Calculated properties

N12-SX gives the (11-20) rhombohedral HgGaSbTe surface (space group R3m, #160) (6.6 Å slab) a calculated smallest direct gap of 1.228 eV.
HSE03 predicts that rhombohedral YPdAu4 (space group R3m, #160) has a density of states within about 0.4 eV of the Fermi level of 0.393 states/eV per atom.
HSE06 predicts that the (1 1 0) tetragonal SrLa5In4 surface (space group P4/mmm, #123) (5.5 Å slab) has a density of states within about 0.2 eV of the Fermi level of 0.693 states/eV per atom.
BEEF-vdW gives the (11-20) surface of HfZrCN (space group P3m1) (6.4 Å film) (remark: doubtful: it includes the strain energy of another functional's geometry) a surface energy of 2.80 J/m2.
HSE06 gives a lead-on-indium substitution in monoclinic K2NaInBr4 (space group P2/m, #10) (substitution level 1/4) a calculated widest gap near the Fermi level of 2.159 eV, a calculated gap between filled and empty levels of 1.413 eV, a net spin moment of the cell of 1 μB and a largest spin moment on one atom of 0.427 μB.
HSE06 gives the (1 1 0) tetragonal RuRhCo surface (space group I4mm, #107) (9.3 Å slab) a calculated band gap of 0.00 eV.
optPBE-vdW predicts that a neutral Zn-on-Sc antisite in MgSc2Zn (space group P4/mmm) (32-atom cell, from the pure elements) (remark: doubtful: it includes the strain energy of another functional's geometry) has a formation energy of 0.41 eV.
r²SCAN gives a neutral niobium vacancy defect (site 2 of 3) in tetragonal Ta3Nb5 (space group P4/mmm, #123) (32-atom supercell) a mean outward shift of the defect site's first shell of neighbours of -0.029 Å and a largest shift of a host atom of 0.051 Å.
PBEsol gives an aluminum-on-magnesium substitution (site 1 of 3) in trigonal CaMg5As4 (space group P-3m1, #164) (substitution level 1/35) a substitution energy of 1.69 eV.
vdW-DF-C09 predicts that monoclinic Ba2CaAg2S4 (space group C2/m, #12) has a calculated band gap of 1.49 eV.
HSE06 gives the (1 1 0) orthorhombic Zr2Pt3Si4 surface (space group Cmce, #64) (10.1 Å slab) (remark: doubtful: it includes the strain energy of another functional's geometry) a surface energy of 1.54 J/m2.
HSE06 gives the (1 1 0) tetragonal Co5InAl4 surface (space group P4/mmm, #123) (8.0 Å slab) a work function of 4.60 eV.
PBEsol gives RuCo4Al5 (space group Cmmm) a volume of 11.7 Å³/atom.
HSE12 predicts that the (1 1 0) cubic BaPdGa surface (space group P213, #198) (9.6 Å slab) has a calculated band gap of 0.00 eV.
PBEsol predicts that the (0 0 1) monoclinic Mg3MoN4 surface (space group C2/m, #12) (12.1 Å slab) has a calculated smallest direct gap of 1.905 eV.
TM predicts that a neutral nickel vacancy defect (site 3 of 3) in orthorhombic FePt2Ni5 (space group Cmmm, #65) (32-atom supercell) has a density of states within about 0.4 eV of the Fermi level of 1.021 states/eV per atom, a spin polarisation near the Fermi level of -48.02 %, a net spin moment of the cell of 28.1 μB and a largest spin moment on one atom of 3.047 μB.
HSE06 predicts that Nb3ON2 (space group P4/mmm) has a calculated band gap of 0.00 eV.
PBEsol predicts that L12-ordered Au3Cu has a mean Fermi velocity of 8.850 10⁵ m/s.
PBEsol predicts that an antimony-on-tin substitution (next to 2 Ge and 2 Sn) in orthorhombic Si2GeSn (space group Pmm2, #25) (substitution level 1/8) has a substitution energy of 0.40 eV.
r²SCAN predicts that a neutral Pd vacancy (next to 2 In, 2 La and 8 Pd) in LaPd6In (space group P4/mmm) (32-atom cell) has a mean outward shift of the defect site's first shell of neighbours of -0.024 Å and a largest shift of a host atom of 0.119 Å.
r²SCAN gives a neutral interstitial carbon atom in orthorhombic Pd2O3 (space group Cmmm, #65) (30-atom supercell) a density of states within about 0.4 eV of the Fermi level of 0.396 states/eV per atom.
HSE06 predicts that a neutral calcium vacancy defect in CsCl-type CaPd (32-site supercell, μ_Ca at the Ca-rich limit) (remark: doubtful: it includes the strain energy of another functional's geometry) has a formation energy of 2.47 eV.
r²SCAN predicts that a neutral titanium vacancy defect (next to 8 Al, 1 Ta and 3 Ti) in orthorhombic Ti5TaAl6 (space group Cmmm, #65) (36-atom supercell) has a mean outward shift of the defect site's first shell of neighbours of -0.016 Å and a largest shift of a host atom of 0.043 Å.
HSE06 predicts that the (0 1 0) orthorhombic Mg4La2IrRh surface (space group Amm2, #38) (6.2 Å slab) has a work function of 3.27 eV.